DFT results

- Sc2BiSb5S12 (P1): r2SCAN calculated density 4.056 g/cm^3, average nearest-neighbour interatomic distance 2.490 angstrom, unit-cell edge length a 8.106 angstrom, b-axis length 8.169 angstrom, c-axis lattice parameter 8.178 angstrom, average distance from Bi to its 6 nearest neighbors 2.888 angstrom
- Ga5LaNi2 (No. 71): PBEsol volume per atom 16.5 A^3/atom
- CK4N4Si (No. 12): PBEsol (remark: doubtful) hole effective mass mh* harmonically averaged over directions 3.553 m0
- AsBiCaO6 (No. 149), +1% equibiaxial strain in (11-20): r2SCAN c-axis lattice parameter 5.077 angstrom, calculated density 5.841 g/cm^3, average nearest-neighbour interatomic distance 1.941 angstrom, shortest Ca–neighbor distance in the first coordination shell 2.409 angstrom, longest Ca bond length in the first coordination shell 2.429 angstrom, relative change in the (11-20) interplanar spacing -0.724 %
- WIrRh2 (Cmcm): HSE06 volume per atom 14.0 A^3/atom
- CdHg2Te4Zn (No. 115), -2% equibiaxial strain in (110): Stillinger-Weber (force field) energy relative to the unstrained structure 4.548 meV/atom, average in-plane stress (σxx + σyy)/2 (tensile > 0) -1.146 GPa
- CdHg3Se6Zn2 (No. 156): HSE06 calculated smallest valence-to-conduction band gap at the same k-point 0.592 eV
- Li2CS3 (P21/m): rVV10 hole effective mass mh* harmonically averaged over directions 1.446 m0, arithmetic mean of the Voigt and Reuss shear moduli 11.71 GPa, Hill Young's modulus EH 30.49 GPa, Poisson's ratio (Voigt–Reuss–Hill average) 0.302, vL (polycrystal) 4.897 km/s
- PSrY2 (No. 166): PBEsol single-crystal elastic constant C13 15.79 GPa, single-crystal elastic constant C33 67.60 GPa, single-crystal elastic constant C44 7.85 GPa, direction-averaged Drude plasma frequency 2.509 eV, in-plane Drude plasma frequency 2.784 eV, intraband plasma frequency ωp (E ∥ c) 1.839 eV
- V4AuGa (Cmmm): LDA (remark: doubtful: it includes the strain energy of another functional's geometry) formation energy -0.08 eV/atom
- Cu2InO2ScTe2 (No. 99), external pressure of 10 GPa: HSE06 calculated electronic band gap 0.00 eV
- Na3LiSr2Se4 (Cm): PBEsol volume per atom 26.2 A^3/atom
- NSr3Zn (No. 221): PBEsol volume per atom 27.8 A^3/atom
- Ge2Pb2STe3 (No. 160), +1.2% equibiaxial strain in (0001): PET-OMat-S (machine-learned potential) energy relative to the unstrained structure 1.582 meV/atom, average in-plane stress (σxx + σyy)/2 (tensile > 0) 0.665 GPa
- CaLa2O6V (No. 148): PBEsol magnetization M 0.10 Bohr magnetons per atom
- AsC2Lu4Sb (No. 187): PBEsol formation energy -0.78 eV/atom